ZnGa4P4S [R3m, #160] by GGA-PBEsol -> static dielectric constant ε0 12